{"compound": "Mo(110) (clean surface)", "system": "reaction MoOCl4 → MoOCl3* + Cl* at a full inhibitor layer of trimethoxy(propyl)silane (bound by Si(nPr)(OMe)3 → SiC5H13O2* + CH2O* + ½ H2; 2.0 per nm²), 1.54 nm² cell", "method": "optB88-vdW//r2SCAN+rVV10", "remark": "not checked against measurements; an unconfirmed saddle; the inhibitors move aside, over an unknown barrier", "transition-state level, with the zero of energy at the separated reactants [eV]": -3.26, "reaction barrier from the adsorbed state [eV]": 0.12}
{"compound": "amorphous SiO2 surface bearing 4.1 OH groups per nm²", "system": "reaction O-H* + SiMe2Cl2 → O-SiMe2Cl* + HCl (SiMe2Cl2 = dichlorodimethylsilane), 1.45 nm² cell", "method": "ωB97M-V//r2SCAN+rVV10", "remark": "r2SCAN+rVV10 missed its lab check on barriers; one patch of a glass that a learned potential made; the reference surface relaxed to a lower form; the slab has a lower form", "transition-state level, with the zero of energy at the separated reactants [eV]": 0.23}
{"compound": "bare Ru(0001)", "system": "reaction [C11H19O2]* + HfCp(NMe2)3 → NMe2* + [C11H19O2]Hf(C5H5)(NMe2)2* (HfCp(NMe2)3 = (cyclopentadienyl)tris(dimethylamido)hafnium) at a full inhibitor layer of 2,2,6,6-tetramethyl-3,5-heptanedione (enol) (bound by Hthd → C11H19O2* + ½ H2; 1.9 per nm²), 1.57 nm² cell", "method": "optB88-vdW//r2SCAN+rVV10", "remark": "not checked against measurements; from a constrained structure, not a true saddle", "transition-state level, with the zero of energy at the separated reactants [eV]": 2.21, "reaction barrier from the adsorbed state [eV]": 3.09}
{"compound": "bare TiN(100)", "system": "reaction MoCl5 → MoCl4* + Cl* at a full inhibitor layer of hexanethiol (bound by HexSH → C6H13S* + ½ H2; 5.6 per nm²), less one molecule per cell,, 1.78 nm² cell", "method": "rev-vdW-DF2//r2SCAN+rVV10", "remark": "not checked against measurements; from a constrained structure, not a true saddle; the inhibitors move aside, over an unknown barrier; the top may be a constrained point on the way into the layer", "transition-state level, with the zero of energy at the separated reactants [eV]": -0.31, "ΔETS = ETS(with inhibitor) − ETS(without inhibitor), best site on each surface [eV]": 4.52}
{"compound": "amorphous SiBCN with 8% H (modelled as Si28B24N54C8H10)", "system": "reaction B-C + H2 → B-H + H-C of one molecule with one B-C bond, at one 1.72 Å bond picked for a low transition state, with the attacked B bonded to 1 N and 2 C, and the leaving C to 4 B at angles of 87°, 109° and 119° to the bond", "method": "rev-vdW-DF2 on r2SCAN+rVV10 geometries", "remark": "barely checked against measurements; the glass is a bond-switching model; other bonds change too; this glass's gap and easiest reactions may be those of defects; probably about 0.2 eV too low, to judge by coupled cluster on molecules", "energy of the activated complex relative to the free gas and the bare glass [eV]": 0.54, "activation energy Ea from the lowest-energy pre-reaction state at the bond [eV]": 0.73}
{"compound": "a-Si3N4 with 4.3 NH2/nm² and 4.3 NH/nm²", "system": "reaction [C4H7O2]* + Hf(NMe2)4 → NMe2* + [C4H7O2]Hf(NMe2)3 (Hf(NMe2)4 = tetrakis(dimethylamido)hafnium) at a full inhibitor layer of butanoic acid (bound by nPrCOOH + NH2* → C4H7O2* + NH3; 4.3 per nm²), less one molecule per cell,, 1.16 nm² cell", "method": "optB88-vdW//r2SCAN+rVV10", "remark": "not checked against measurements; a higher saddle may lie on the way; its edge-sharing tetrahedra may be unusually reactive; one patch of a glass that a learned potential made; the slab has a lower form", "transition-state level, with the zero of energy at the separated reactants [eV]": 1.96, "reaction barrier from the adsorbed state [eV]": 2.93}
{"compound": "amorphous TiO2 surface bearing 4.1 OH groups per nm²", "system": "reaction O-H* + Ti(NMe2)4 → O-Ti(NMe2)3* + HNMe2 (Ti(NMe2)4 = tetrakis(dimethylamido)titanium) at a full inhibitor layer of butanethiol (bound by BuSH + OH* → C4H9S* + H2O; 2.7 per nm²), less one molecule per cell,, 1.46 nm² cell", "method": "optB88-vdW//r2SCAN+rVV10", "remark": "not checked against measurements; one patch of a glass that a learned potential made", "transition-state level, with the zero of energy at the separated reactants [eV]": -1.36, "reaction barrier from the adsorbed state [eV]": 0.32, "reaction energy with the products still adsorbed, referenced to the separated reactants [eV]": -2.35, "ΔE, separated reactants → separated products [eV]": -1.70}
{"compound": "adsorbate-free monoclinic HfO2(-111)", "system": "reaction Hf(NEtMe)4 → Hf(NEtMe)3* + NEtMe* (dissociative adsorption), 1.31 nm² cell", "method": "rev-vdW-DF2//r2SCAN+rVV10", "remark": "r2SCAN+rVV10 missed its lab check on barriers; a higher saddle may lie on the way; a lower path may exist; crowded by its periodic images; the saddle covers only a later part of the step", "ΔE‡ measured from the infinitely separated reactants [eV]": -2.20, "reverse barrier height Eb,rev [eV]": 0.51}
{"compound": "amorphous InGaZnO4 surface bearing 6.9 OH groups per nm²", "system": "reaction [C4H9S]* + Hf(NMe2)4 → NMe2* + [C4H9S]Hf(NMe2)3 (Hf(NMe2)4 = tetrakis(dimethylamido)hafnium) at a full inhibitor layer of butanethiol (bound by BuSH + OH* → C4H9S* + H2O; 5.2 per nm²), less one molecule per cell,, 1.16 nm² cell", "method": "r2SCAN+rVV10", "remark": "not checked against measurements; from a constrained structure, not a true saddle; one patch of a glass that a learned potential made; the slab has a lower form", "transition-state level, with the zero of energy at the separated reactants [eV]": 0.88, "reaction barrier from the adsorbed state [eV]": 1.54}
{"compound": "adsorbate-free amorphous Al2O3", "system": "reaction MoF6 → MoF5* + F*, 1.11 nm² cell", "method": "optB88-vdW//r2SCAN+rVV10", "remark": "r2SCAN+rVV10 missed its lab check on barriers; a higher saddle may lie on the way; one patch of a glass that a learned potential made", "transition-state level, with the zero of energy at the separated reactants [eV]": -2.24}
{"compound": "amorphous MoO3 with 4.1 OH per nm² (a model of molybdenum's native oxide)", "system": "reaction O-H* + HfCl4 → O-HfCl3* + HCl at a full inhibitor layer of 3-hexyne (bound by hexyne + H* → C6H11*; 2.7 per nm²), less one molecule per cell,, 1.46 nm² cell", "method": "HSE06-D3(BJ)//r2SCAN+rVV10", "remark": "not checked against measurements; a surface atom is drawn up, over an unknown barrier; from a constrained structure, not a true saddle; one patch of a glass that a learned potential made; the products lie above the transition state", "transition-state level, with the zero of energy at the separated reactants [eV]": -0.69, "ΔETS = ETS(with inhibitor) − ETS(without inhibitor), best site on each surface [eV]": -0.18}
{"compound": "W(110) (clean surface)", "system": "reaction HfCp(NMe2)3 → Hf(C5H5)(NMe2)2* + NMe2* (HfCp(NMe2)3 = (cyclopentadienyl)tris(dimethylamido)hafnium) at a full inhibitor layer of acetylacetone (enol) (bound by Hacac → C5H7O2* + ½ H2; 2.7 per nm²), 1.48 nm² cell", "method": "r2SCAN+rVV10", "remark": "not checked against measurements; from a constrained structure, not a true saddle", "transition-state level, with the zero of energy at the separated reactants [eV]": 5.56, "reaction barrier from the adsorbed state [eV]": 6.37, "ΔETS = ETS(with inhibitor) − ETS(without inhibitor), best site on each surface [eV]": 8.52}